Simulation summary

We ran ωB97M-V//r2SCAN+rVV10 on the ligand transfer F* + BCl3 → Cl* + BFCl2, which hands Cl to a top Zr atom (originally bonded to 6 F; already with 2 Cl in place of as many F) on β-ZrF4(100) (1.54 nm² cell) (remark: r2SCAN+rVV10 missed its lab check on barriers) and found that its reaction barrier with respect to the adsorbed reactant is 0.95 eV, its relative energy of the transition state, with the separated reactants as zero is 0.41 eV and its activation energy of the reverse reaction, measured from an intermediate is 0.24 eV.
We ran rev-vdW-DF2//r2SCAN+rVV10 on the reaction C5H9O2* + H2O → tBuCOOH + OH* at a full inhibitor layer of pivalic acid (bound by tBuCOOH → C5H9O2* + ½ H2; 3.4 per nm²) on clean Cu(111) (slab cell with a surface area of 1.48 nm²) (remark: r2SCAN+rVV10 missed its lab check on layers' densities and losses; a higher saddle may lie on the way) and found that its energy barrier with respect to the adsorbed state is 0.76 eV and its transition-state level, with the zero of energy at the separated reactants is -0.22 eV.
We ran r2SCAN+rVV10 on the etch step F2(g) → F (on a further Si and a further Si) + F (on a further Si), with the surface's Si-Si and Si-Si parted (the first reaction of F2 near the Si-O back bond of (*O)(*Si)(*SiH)SiH; O inserted in one of its back bonds) on H-terminated Si(100)-(2×1) (one H per dimer atom) (1.18 nm² slab model) (remark: this method missed its lab check on barriers; another bond may react more easily; no saddle was found) and found that its ΔE‡ relative to the initial state of the path is 0.00 eV.
When the reaction SiMe2(nOct)(NMe2) → SiMe2(nOct)* + NMe2* (SiMe2(nOct)(NMe2) = (dimethylamino)dimethyl(octyl)silane) on bare W(110) (1.48 nm² cell) is calculated with rev-vdW-DF2//r2SCAN+rVV10 (remark: r2SCAN+rVV10 missed its lab check on barriers; a lower path may exist; crowded by its periodic images), the energy barrier with respect to the adsorbed state is 0.74 eV and the transition-state level, with the zero of energy at the separated reactants is -1.16 eV.
We ran optB88-vdW//r2SCAN+rVV10 on the reaction C2F3O2* + H* → CF3COOH at a full inhibitor layer of CF3COOH (bound by CF3COOH + OH* → C2O2F3* + H2O; 3.4 per nm²) on a-SiO2 (4.1 OH/nm²) (slab cell with a surface area of 1.45 nm²) (remark: r2SCAN+rVV10 missed its lab check on layers' densities and losses; a lower path may exist; one patch of a glass that a learned potential made; the products lie above the transition state; the slab has a lower form) and found that its activation energy E_a is 0.54 eV.
When the reaction H* + H* → H2(g) (recombinative desorption) at neighbouring atoms of two dimers in one row (Ge-H and Ge-H) on otherwise clean Ge(001)-(2×1) with the first atom dimerised to one B atom (lateral cell area of 2.56 nm²) is calculated with RPBE//r2SCAN+rVV10 (remark: r2SCAN+rVV10 missed its lab check on barriers), the barrier height is 1.36 eV and the reverse barrier height with respect to the products in their adsorbed state is 0.78 eV.
We ran RPBE//r2SCAN+rVV10 on the reaction Cl* + H* → HCl(g) (recombinative desorption) at two neighbouring rebonded atoms at a step's foot (Si-Cl and Ge-H) on otherwise Cl-covered Si(001)-2×1 with rebonded SB steps (4.73 nm² cell) (remark: r2SCAN+rVV10 missed its lab check on barriers; the saddle may be that of another motion) and found that its barrier height is 2.09 eV, its reverse barrier height with respect to the products in their adsorbed state is 0.05 eV and its energetic span of the reaction path, desorption included (largest rise from any state to a later one) is 2.31 eV.
We ran r2SCAN on r2SCAN+rVV10 geometries on the reaction Al-O + H2 → Al-H + H-O of one molecule with one Al-O bond in amorphous Al2O3 (at one 1.72 Å bond picked for a low transition state, with the attacked Al bonded to 4 O, and the leaving O to 3 Al at angles of 127° and 148° to the bond) (remark: barely checked against measurements; a learned potential made the glass; other bonds change too; probably about 0.2 eV too low, to judge by coupled cluster on molecules; the search is unsure in glasses with a metal; the attacked bond doesn't fully break; a higher saddle may lie on the way) and found that its activation energy E_a from the lowest-energy pre-reaction state at the bond is 0.71 eV.
When the reaction SiH2* → SiH* + H* (further dissociation; following SiH4 → SiH3* + H* and then SiH3* → SiH2* + H*; the grafted Si is bonded to four Mo of the surface) on clean Mo(110) (lateral cell area of 1.12 nm²) is calculated with rev-vdW-DF2//r2SCAN+rVV10 (remark: not checked against measurements), the barrier height is 0.02 eV and the reverse barrier height E_b,rev is 0.19 eV.
When the reaction AlMe3 → C3H8Al* + H* (by C-H scission, on the surface's metal atoms; AlMe3 = trimethylaluminium) on clean TiN(100) (slab cell with a surface area of 1.16 nm²) is calculated with rev-vdW-DF2//r2SCAN+rVV10 (remark: r2SCAN+rVV10 missed its lab check on barriers), the energy barrier with respect to the adsorbed state is 1.90 eV and the transition-state level, with the zero of energy at the separated reactants is 0.10 eV.
We ran HSE06-D3(BJ)//r2SCAN+rVV10 on the etch step *GaCl2 + HF(g) → *GaCl2-F + H (on 1 N) (HF splitting its H-F bond) on GaN(0001), with three Cl for every four top Ga atoms (A = 1.05 nm² per surface cell) (remark: not checked against measurements; a barrierless path may exist; a higher saddle may lie on the way; the polar slab has an unscreened field; the saddle covers only a later part of the step) and found that its reaction barrier with respect to the adsorbed reactant is 1.49 eV, its relative energy of the transition state, with the separated reactants as zero is 1.10 eV and its overall energy barrier (largest energy rise from any state to any later state) is 1.49 eV.
When the reaction OH* + Hacac → acac* + H2O (Hacac = acetylacetone (enol)) on Cu2O(100) with 5.6 bridging OH per nm² (a model of copper's native oxide) (1.43 nm² cell) is calculated with HSE06-D3(BJ)//r2SCAN+rVV10 (remark: r2SCAN+rVV10 missed its lab check on barriers), the energy barrier with respect to the adsorbed state is 1.03 eV and the transition-state level, with the zero of energy at the separated reactants is 0.12 eV.
We ran optB88-vdW//r2SCAN+rVV10 on the reaction Ru(dmbd)(CO)3 → C9H9O3Ru* + H* (by C-H scission; Ru(dmbd)(CO)3 = tricarbonyl(2,3-dimethylbutadiene)ruthenium) on amorphous WO3 with 4.1 OH per nm² (a model of tungsten's native oxide) (1.46 nm² cell) (remark: r2SCAN+rVV10 missed its lab check on barriers; one patch of a glass that a learned potential made) and found that its energy barrier with respect to the adsorbed state is 2.13 eV and its transition-state level, with the zero of energy at the separated reactants is 1.13 eV.
We ran r2SCAN+rVV10 on the reaction PhSH → SPh* + H* (by S-H scission; PhSH = benzenethiol) on a-HfO2 (6.7 OH/nm²) (slab cell with a surface area of 1.19 nm²) (remark: this method missed its lab check on barriers; one patch of a glass that a learned potential made) and found that its energy barrier with respect to the adsorbed state is 0.09 eV and its transition-state level, with the zero of energy at the separated reactants is -0.97 eV.
When the etch step *RuOCl2 + *Cl → RuOCl3(g) (the Ru is an adatom, and takes Cl from the terrace) on (0001) surface of ruthenium carrying 4.0 Cl per nm² on the terrace (A = 1.01 nm² per surface cell) is calculated with rev-vdW-DF2//r2SCAN+rVV10 (remark: not checked against measurements; the saddle may be that of another motion), the activation energy barrier is 0.54 eV and the energy barrier of the back reaction from the adsorbed products is 0.13 eV.
We ran ωB97M-V//r2SCAN+rVV10 with a CCSD(T) cluster correction on the reaction H(g) + NH2* → NH* + H2(g) (abstraction by a radical) at a surface Si atom on otherwise H-saturated 4H-SiC(11-20) (next to an H-covered C atom, in-plane cell area 1.07 nm²) (remark: r2SCAN+rVV10 missed its lab check on barriers) and found that its activation energy with respect to the adsorbed reactant is 0.69 eV, its ΔE‡ measured from the infinitely separated reactants is 0.70 eV, its reverse barrier height with respect to the products in their adsorbed state is 0.50 eV and its energetic span of the reaction path, desorption included (largest rise from any state to a later one) is 0.70 eV.
We ran ωB97M-V//r2SCAN+rVV10 on the reaction O-H* + hexyne → O-(hexyne·H)* (hexyne = 3-hexyne) on a-TiO2 (4.1 OH/nm²) (slab cell with a surface area of 1.46 nm²) (remark: r2SCAN+rVV10 missed its lab check on barriers; one patch of a glass that a learned potential made; the saddle may be that of another motion) and found that its energy barrier with respect to the adsorbed state is 1.25 eV and its transition-state level, with the zero of energy at the separated reactants is 0.28 eV.
When the reaction N-H* + SiH3(NSi2H6) → N-SiH3* + disilazane (first ligand exchange) on β-Si3N4(0001) with 6.0 NH2 and 6.0 NH per nm² (1.50 nm² cell) is calculated with ωB97M-V//r2SCAN+rVV10 (remark: r2SCAN+rVV10 missed its lab check on barriers; a higher saddle may lie on the way; a lower path may exist), the activation energy with respect to the adsorbed reactant is 1.13 eV, the ΔE‡ measured from the infinitely separated reactants is 0.57 eV, the reverse barrier height with respect to the products in their adsorbed state is 1.21 eV and the energetic span of the reaction path, desorption included (largest rise from any state to a later one) is 1.13 eV.
We ran r2SCAN+rVV10 on the reaction OH* + BuSH → SBu* + H2O (BuSH = butanethiol) on disordered RuO2/Ru(0001) with 3.8 OH nm⁻², a stand-in for ruthenium's native oxide (slab cell with a surface area of 1.57 nm²) (remark: this method missed its lab check on barriers; one patch of a glass that a learned potential made) and found that its energy barrier with respect to the adsorbed state is 0.93 eV and its transition-state level, with the zero of energy at the separated reactants is -0.82 eV.
When the reaction P (adatom) + Si (top layer) → P (top layer) + Si (adatom) (an adatom's exchange into the top layer) on clean Si(001)-2x1 with its in-plane lattice constant changed by −1.5% (lateral cell area of 2.29 nm²) is calculated with RPBE//r2SCAN+rVV10 (remark: not checked against measurements), the barrier height is 0.98 eV and the reverse barrier height E_b,rev is 1.07 eV.
When the reaction Ru(acac)2(CO)2 → Ru(acac)2(CO)* + CO* (with further changes of bonds; Ru(acac)2(CO)2 = bis(acetylacetonato)dicarbonylruthenium) on bare C54-TiSi2(001) slab (slab cell with a surface area of 1.57 nm²) is calculated with RPBE//r2SCAN+rVV10 (remark: r2SCAN+rVV10 missed its lab check on barriers; a lower path may exist; a lower, reacted state exists; includes a rearrangement of the surface; the adsorbed molecule has a nearly broken bond; the slab has a lower form), the energy barrier with respect to the adsorbed state is 1.96 eV.
When the reaction Ru(EtCp)(dmpd) → Ru(EtCp)* + dmpd* (Ru(EtCp)(dmpd) = (2,4-dimethylpentadienyl)(ethylcyclopentadienyl)ruthenium) on a-Ta2O5 (4.7 OH/nm²) (slab cell with a surface area of 1.27 nm²) is calculated with r2SCAN+rVV10 (remark: this method missed its lab check on barriers; a lower path may exist; one patch of a glass that a learned potential made; the slab has a lower form), the energy barrier with respect to the adsorbed state is 2.88 eV and the transition-state level, with the zero of energy at the separated reactants is 1.41 eV.
When the reaction 2 As (top layer) → As2(g) + a dimer vacancy (desorption of a group V dimer) at the two atoms of one dimer (bare As and bare As) on clean Si(001)-2×1, with its top layer of As (2.36 nm² cell) is calculated with HSE06-D3(BJ)//r2SCAN+rVV10 (remark: not checked against measurements; for the first to leave a perfect terrace; its electronic state is in doubt; no saddle was found), the barrier height is 6.96 eV.
When the reaction H2 → H* + H* (with one H going to the surface's N) on bare tetragonal W2N(001), of the β-Mo2N type (1.46 nm² cell) is calculated with optB88-vdW//r2SCAN+rVV10 (remark: r2SCAN+rVV10 missed its lab check on barriers; its electronic state is in doubt; the adsorbed molecule has a nearly broken bond; the slab has a lower form), the energy barrier with respect to the adsorbed state is 1.32 eV.